Relaxed structures from a DFT study of Sn on Ga's site next to a vacancy of Ga in Ga2O3 (C2/m); on the Ga site with 4 O at a mean 1.84 Å and the Ga site with 4 O at a mean 1.84 Å

They can include metastable forms, forms that only their symmetry keeps from distorting, and reference structures, such as a clean host or a free molecule. Many lattices were held, and may come from another functional. Learned potentials proposed many of the starting structures, and made any amorphous part.

A supercell with the defect (66 Ga, 102 O and 1 Sn atoms, charge -1, net moment 1 μB), relaxed in HSE06:
169
Lattice="-3.3507 -4.5598 -11.2842 -1.3888 -12.1593 5.641 -10.8679 6.0797 -5.6454" pbc="T T T"
Ga -13.523 -1.417 -15.286
O -13.09 -4.56 -13.488
O -13.071 -1.523 -13.515
O -12.966 1.492 -13.451
Ga -10.158 -3.047 -12.941
Ga -10.211 0.004 -12.948
O -9.16 -4.561 -12.652
O -9.195 -1.511 -12.665
Ga -13.372 0.045 -12.422
Ga -13.427 -6.084 -12.328
Ga -13.41 -3.026 -12.344
O -11.515 -6.073 -11.663
O -11.516 -3.053 -11.661
O -11.501 -0.032 -11.612
O -5.399 -4.557 -11.476
Sn -3.347 -4.559 -11.258
O -13.557 -7.6 -10.93
O -7.476 -6.089 -10.915
O -13.582 -4.575 -10.923
O -7.481 -3.025 -10.916
O -13.57 -1.54 -10.934
Ga -11.689 -7.595 -10.255
Ga -11.699 -4.554 -10.258
Ga -11.763 -10.642 -10.215
Ga -11.697 -1.505 -10.247
Ga -11.71 1.52 -10.214
Ga -5.677 -6.087 -10.131
Ga -5.68 -3.034 -10.137
O -3.754 -6.066 -9.968
O -9.782 -7.606 -9.92
O -9.792 -4.557 -9.912
O -9.783 -1.513 -9.903
O -9.784 1.519 -9.917
Ga -8.802 -9.132 -9.633
Ga -8.819 -6.08 -9.627
Ga -8.817 -3.037 -9.619
Ga -8.789 0.004 -9.624
O -12.007 -12.175 -9.094
O -12.019 -9.108 -9.099
O -12.013 -6.073 -9.093
O -12.024 -3.035 -9.088
O -12.032 0.001 -9.058
O -11.995 3.068 -9.06
O -5.948 -7.63 -9.043
O -6.031 -4.559 -8.979
O -5.948 -1.492 -9.046
O -8.342 -12.152 -7.866
O -8.345 -9.13 -7.857
O -8.351 -6.086 -7.858
O -8.35 -3.027 -7.847
O -8.351 0.015 -7.843
Ga -5.43 -10.685 -7.303
Ga -11.587 -9.126 -7.322
Ga -5.43 -7.624 -7.284
Ga -11.548 -6.072 -7.327
Ga -5.396 -4.568 -7.273
Ga -11.553 -3.021 -7.322
Ga -5.431 -1.519 -7.284
Ga -11.557 0.045 -7.295
Ga -11.565 3.154 -7.282
O -4.466 -12.221 -7.024
O -10.596 -10.641 -7.025
O -4.456 -9.15 -7.008
O -10.586 -7.606 -7.021
O -4.449 -6.106 -7.002
O -10.573 -4.546 -7.014
O -4.442 -3.031 -6.997
O -10.585 -1.495 -7.009
O -10.592 1.581 -7.015
O -10.482 4.608 -6.978
Ga -2.501 -3.13 -6.801
Ga -8.672 -13.669 -6.701
Ga -8.681 -10.645 -6.697
Ga -8.67 -7.608 -6.704
Ga -8.648 -4.558 -6.703
Ga -8.673 -1.507 -6.688
Ga -8.688 1.535 -6.677
O -6.806 -13.672 -6.02
O -6.778 -10.649 -6.013
O -12.887 -9.095 -5.99
O -6.783 -7.613 -6.006
O -12.887 -6.067 -6.041
O -6.77 -4.559 -5.994
O -6.784 -1.516 -6.002
O -6.779 1.511 -6.011
O -8.841 -12.151 -5.283
O -8.836 -9.124 -5.289
O -8.822 -6.08 -5.307
O -8.829 -3.036 -5.284
O -8.841 0.008 -5.273
O -8.814 3.037 -5.282
O -2.693 -4.544 -5.22
O -2.68 -1.455 -5.249
Ga -6.928 -12.174 -4.616
Ga -6.936 -9.132 -4.604
Ga -13.053 -7.641 -4.646
Ga -6.938 -6.083 -4.597
Ga -6.937 -3.04 -4.592
Ga -6.944 0 -4.594
Ga -6.946 3.029 -4.597
O -5.142 -15.212 -4.327
O -5.023 -12.216 -4.264
O -5.024 -9.144 -4.267
O -11.159 -7.586 -4.262
O -5.029 -6.093 -4.265
O -11.157 -4.55 -4.269
O -5.028 -3.038 -4.262
O -11.159 -1.493 -4.282
O -5.029 -0.003 -4.269
O -11.156 1.574 -4.266
Ga -4.042 -13.783 -4
Ga -4.054 -10.684 -3.979
Ga -10.184 -9.125 -4.006
Ga -4.033 -7.616 -3.994
Ga -10.162 -6.07 -4.021
Ga -4.043 -4.567 -3.973
Ga -10.175 -3.011 -4.004
Ga -4.034 -1.522 -3.98
Ga -10.186 0.045 -3.978
O -7.267 -10.653 -3.448
O -7.262 -7.613 -3.445
O -7.262 -4.56 -3.437
O -7.275 -1.518 -3.435
O -7.269 1.51 -3.432
O -9.567 -6.076 -2.308
O -3.597 -13.701 -2.221
O -3.592 -10.656 -2.203
O -9.673 -9.145 -2.246
O -3.589 -7.609 -2.21
O -3.598 -4.567 -2.198
O -9.678 -3.009 -2.245
O -3.577 -1.518 -2.203
O -3.585 1.522 -2.205
Ga -6.832 -10.647 -1.67
Ga -6.796 -7.605 -1.674
Ga -6.791 -4.562 -1.668
Ga -6.811 -1.511 -1.662
O -5.837 -12.159 -1.366
O -5.831 -9.135 -1.375
O -5.819 -6.087 -1.376
O -5.825 -3.034 -1.376
O -11.877 -4.609 -1.344
Ga -9.938 -7.602 -1.157
Ga -9.941 -4.552 -1.157
Ga -3.921 -12.189 -1.054
Ga -3.925 -9.128 -1.059
Ga -3.86 0 -1.062
Ga -3.912 -6.085 -1.044
Ga -3.917 -3.044 -1.05
O -2.031 -9.113 -0.377
O -8.135 -7.618 -0.382
O -2.034 -6.076 -0.357
O -8.136 -4.545 -0.383
O -2.062 -3.045 -0.365
O -10.207 -6.079 0.184
O -4.077 -10.647 0.378
O -4.091 -7.608 0.369
O -4.098 -4.572 0.37
Ga -2.176 -10.601 0.991
Ga -2.194 -4.55 1.042
Ga -2.207 -7.593 1.067
O -6.418 -9.129 1.359
O -6.453 -6.08 1.354
Ga -5.46 -7.592 1.647
Ga -5.433 -10.642 1.661
O -2.578 -12.151 2.153
O -2.51 -9.136 2.207
O -2.533 -6.077 2.208
Ga -2.088 -9.233 3.994
